Computed values

Task: estimate the GGA-PBEsol result for CaLu2O4 in Pnma.
Answer: compression modulus 120 GPa

Q: What does r2SCAN meta-GGA give for the Co7Si16As (110) surface in No. 225 (ISPIN = 1)?
A: The surface formation energy is 1.6 J/m^2.